First-principles data

Compound  Space group  Case  Method  Result
periclase (magnesium oxide)  -  Be replacing Mg, neutral, Be relaxed off-center  DFT-r2SCAN  d(Be–O) for the 3 closest O neighboring Be or its starting site 1.67 Å; Be–O stretching force constant for the 3 nearest O atoms among the neighbors of Be and of its initial site 3.4 eV/Å²; Be–O distance (4th to 6th nearest O among the neighbors of Be and of its initial site) 2.53 Å; radial force constant for the 4th to 6th shortest Be–O contacts (counting O atoms neighbouring Be or its unrelaxed site) -2.6 eV/Å²
indium gallium zinc oxide  R3m, rhombohedral  Be replacing Zn, ordered model, charge q = 0  DFT-PBEsol  shortest Be–O interatomic distance 1.72 Å; k_stretch(Be–O) for the nearest O 2.1 eV/Å²; Be–O distance (2nd to 4th nearest O atoms) 1.75 Å; k_stretch(Be–O) for the 2nd–4th closest O atoms to Be 1.1 eV/Å²; interatomic distance r(Be–O) to the 5th closest O atom 2.76 Å; spring constant along the line from beryllium to the 5th closest oxygen atom -0.9 eV/Å²
sapphire (alumina)  -  Be replacing Al, charge state +3, Be relaxed off-center  DFT-PBEsol  distance r(Be–O) to the 4th nearest O (counting atoms neighbouring Be or its site before relaxation) 1.71 Å; stretching constant k(Be–O) for the 4th nearest O among atoms neighboring Be or its starting site 4.7 eV/Å²; distance r(Be–O) to the 5th nearest O (counting atoms neighbouring Be or its site before relaxation) 2.43 Å; stretching constant k(Be–O) for the 5th nearest O among atoms neighboring Be or its starting site 1.5 eV/Å²; distance r(Be–O) to the 6th nearest O (counting atoms neighbouring Be or its site before relaxation) 2.56 Å; stretching constant k(Be–O) for the 6th nearest O among atoms neighboring Be or its starting site 1.4 eV/Å²
monoclinic hafnium oxide  P21/c, monoclinic  Be replacing Hf, relaxed off-site Be, interstitial–vacancy-like configuration, defect charge -2  DFT-PBEsol  distance r(Be–O) to the 7th nearest O (counting atoms neighbouring Be or its site before relaxation) 3.04 Å; stretching constant k(Be–O) for the 7th nearest O among atoms neighboring Be or its starting site -0.8 eV/Å²
bixbyite indium oxide  -  Be replacing In, C2 In site, q = -1, off-center Be after relaxation  DFT-HSE06  interatomic distance between Be and the closest of the oxygen atoms neighboring it or its unrelaxed position 1.60 Å; Be–O stretching force constant for the nearest O among the neighbors of Be and of its initial site 7.5 eV/Å²; d(Be–O) for the 2nd closest O neighboring Be or its starting site 1.62 Å; spring constant for stretching between beryllium and the 2nd closest oxygen atom adjacent to it or to its initial position 6.2 eV/Å²; 3rd shortest Be–O distance, counting neighbors of Be and of its unrelaxed position 1.66 Å; k_stretch(Be–O) for the 3rd closest O to Be among those adjacent to it or to its initial site 4.1 eV/Å²